Crystal & Space group & Case & Method & Remark & Result \\
\hline
Re in the symmetric tilt Σ3(111)/[1-10] GB of fcc Cu & - & one solute per 0.66 nm² of boundary area & r²SCAN & this method missed its lab check & min E_seg vs. substitutional solute in bulk Cu (E_seg < 0: segregation favored) 0.00 eV \\
Al(Me-amd)(C2H5)2* on mixed Al/Sc-terminated Al3Sc(111) & - & Me-amd: N,N'-dimethylacetamidinate & optB88-vdW//rev-vdW-DF2 & the same calculation in rev-vdW-DF2 missed its lab check on binding energies & G_ads (harmonic), 10 Pa, 200 °C 0.13 eV \\
OH-covered amorphous HfO2 (6.7 nm⁻²) whose OH was then replaced by Cl at 3.3 nm⁻² & - & recoil ejection of HfCl2 from the surface, 19.18 eV outward normal kick, whole HfCl2 moiety with shared ligands, anchored by 5 Hf-O and 2 Cl-Hf bonds, Hf 3.39 Å below the highest atom, 1.19 nm² cell, 0 K, 1 trajectory & r2SCAN molecular dynamics & may be off, as the trajectory didn't conserve energy well; a learned potential made the glass & PE gain (t = 142.3 fs) 12.26 eV; PE gain (t = 184.3 fs) 12.42 eV; PE gain (t = 246.81 fs) 13.22 eV; PE gain (t = 370.31 fs) 12.35 eV; PE gain (t = 503.22 fs) 13.14 eV \\
fluorinated alpha-Al2O3(0001), 10.2 F/nm² & - & ligand transfer F* + Al(CH3)3 → CH3* + AlF(CH3)2, which hands CH3 to a top Al atom (originally bonded to 2 O and 2 F; already with 2 CH3 in place of as many F), 1.37 nm² surface cell & HSE06-D3(BJ)//r2SCAN+rVV10 & r2SCAN+rVV10 missed its lab check on barriers; a lower path may exist; the barrier may be largely the molecule's release from another site; the starting surface has a lower form & intrinsic barrier from the adsorbed state 1.98 eV; saddle-point energy relative to the separated reactants 0.82 eV; reverse barrier height referenced to the adsorbed products 0.23 eV \\
solid Fe(C8H15N2O)2 (C8H15N2O has SMILES CC([O-])=C(C)N=NC(C)(C)C) & - & molecular solid, space group P21, 6 formula units in the primitive cell & rev-vdW-DF2 & - & mass per unit volume 1.302 g/cm³; lattice parameter along the unique axis 8.037 angstrom \\
F on O's site in amorphous In-Ga-Zn oxide (In:Ga:Zn = 4:2:3) & - & at an O site originally bonded to Ga at 1.88 Å, Zn at 2.05 Å, Zn at 2.06 Å, In at 2.41 Å & r²SCAN & a learned potential made the glass; not checked against measurements; one site in one model & Fermi level, counted upwards from the conduction band minimum, at which the ion takes two electrons and parts into a neutral O vacancy and a distant ion (charge +1) 0.77 eV \\
amorphous Ga-Zn oxide (Ga:Zn = 2:1) & - & O atom (neighbours Ga at 1.89 Å (which has 4 O), Ga at 1.92 Å (4 O), Ga at 1.94 Å (4 O); 2.19 Å from the defect) at an O vacancy (charge +2; the missing O was bonded to 3 Ga; nearest metals Ga at 1.7 Å, Ga at 1.9 Å, Ga at 2.5 Å, Ga at 3.3 Å and Zn at 3.3 Å) & r2SCAN ΔSCF & not checked against measurements; a learned potential made the glass; includes a lasting rearrangement of the glass; without the cell's charged background, about 0.2 eV higher per unit of positive charge & oxygen 1s core-level binding energy minus its mean value in the film without defects 0.71 eV \\
one titanium atom incorporated on the tantalum sublattice of TaSi2 at 3.3 Å below the silicon-terminated (10-12) face & - & - & rev-vdW-DF2 & - & distance from the titanium atom to its nearest tantalum neighbor 3.20 angstrom \\
amorphous SiO2 with an orthorhombic Hf0.5Zr0.5O2(100) overlayer & - & O atom (bonded to 1 Al at 1.74 Å and 1 Zr at 1.89 Å with an angle of 127°; bonded to the added Al; 0.5 Å into the orthorhombic Hf0.5Zr0.5O2 from the interface) at an O vacancy with 2 Al in place of Hf and Zr beside it (charge 0; 1.1 Å into the orthorhombic Hf0.5Zr0.5O2 from the interface) in a stack & PBEsol ΔSCF on HSE06 geometries & atoms' shifts narrowly missed their lab check; one small model of the interface; the alloy is an ordered stand-in & EB(O 1s, with defect) − EB(O 1s, same atom without defect) -0.25 eV; O 1s ΔBE, initial-state part (with defect minus without, same atom) -0.57 eV; contribution of final-state screening to the oxygen 1s XPS shift compared with the same atom without the defect 0.32 eV \\
the reaction Al(CH3)3Cl* + Cu* → Al(CH3)2Cl* + Cu(CH3)* on Al/Cu-terminated η2-CuAl(001) (axes b < c < a) & - & - & harmonic transition-state theory on r2SCAN+rVV10//rev-vdW-DF2 & the same calculation in rev-vdW-DF2 missed its lab check on barriers & log10 of the forward rate constant in site⁻¹ s⁻¹ at 200 °C and unit coverages 7.8; log10 of the forward rate constant in site⁻¹ s⁻¹ at 300 °C and unit coverages 8.9; log10 of the forward rate constant in site⁻¹ s⁻¹ at 400 °C and unit coverages 9.7; log10(k_rev/s⁻¹) at 300 °C, per site at unit coverages 0.0 \\
F occupying the oxygen site in amorphous 1:2:1 In-Ga-Zn oxide & - & - & r²SCAN & a learned potential made the glass; not checked against measurements; a lower hop is often missed; one hop doesn't show how mobile it is & standard deviation over sites of the lowest single-hop barrier for F migration, charge +1 0.40 eV \\
GaAs(100)-(2×2), ending in As-S pairs & - & recoil ejection of Ga from the surface, kick along the outward normal to Ga, 3 Ga-As and 1 Ga-S bonds to the surface, 1.50 Å below the highest atom, 1.28 nm² cell at 0 K, one trajectory at 9.38 eV recoil & r2SCAN molecular dynamics & - & E⊥(Ga) at t = 10.19 fs 8.43 eV; E⊥(Ga) at t = 21.97 fs 6.45 eV; E⊥(Ga) at t = 35.38 fs 5.00 eV; E⊥(Ga) at t = 47.48 fs 4.48 eV; E⊥(Ga) at t = 62.59 fs 4.18 eV; E⊥(Ga) at t = 78.1 fs 3.88 eV \\
amorphous In-Ga-Zn-O (In:Ga:Zn = 5:1:3) & - & In atom (bonded to 5 O at 2.11 to 2.23 Å), quenched sample no. 6, free of defects & LAK on r2SCAN geometries & such values missed their lab check, which had only other elements; a learned potential made the glass; the sign means little, as η is near 1 & QCC C_Q for In-115 167 MHz \\
polar orthorhombic HfO2 (space group 29) with cation-site La at 6.25% and compensating O vacancies on 1.56% of the O sublattice & - & Hf30La2O63 SQS (one configuration), (001) film strained biaxially by +1%, collective polarization reversal, o-t-o path & PBEsol & the same calculation in r2SCAN+rVV10 missed its lab check; the tetragonal structure is no minimum here, so the path may pass by others; real films switch at far lower fields & intrinsic coercive field from the maximum slope of the switching path, forward 12.4 MV/cm; ideal coercive field from the steepest point of the switching energy profile, backward 9.6 MV/cm \\
amorphous SiO2 with 4.1 OH per nm² & - & band of the bend of CH bonded to two C and Hf (mixed with the C-C stretch of CH bonded to two C and Hf; antisymmetric deformation of CH3 bonded to N; the highest in wavenumber of 6 such; 3 modes per cell) at the reacting site before the step O-H* + (O)2Hf(C5H5)(NMe2)* → (O)3Hf(C5H5)* + HNMe2 (earlier: HfCp(NMe2)3 binds at O-H and loses NMe2 as HNMe2, then the grafted group loses NMe2 as HNMe2 to another O-H), 1.5 nm² cell & r2SCAN+rVV10 & such values missed their lab check in r2SCAN+rVV10; one small patch, and a learned potential made the glass & ν̃_harm of the band's lowest-wavenumber component 1460 cm-1; upper end of the band's harmonic frequency range 1467 cm-1 \\
wurtzite GaN & P63mc & Ag on Ga's site, charge +1, spin 3/2, about C3v symmetry, nucleus: Ga with 4 N at 1.93 to 1.96 Å, 3.24 Å from the atom with the most spin, mean of 3 alike & DD-PBE0 on HSE06 geometries & the isotropic part lacks core polarization & Fermi contact term for ⁶⁹Ga -21.4 MHz; anisotropic part (A∥ − a_iso)/2 of the ⁶⁹Ga hyperfine interaction 0.84 MHz \\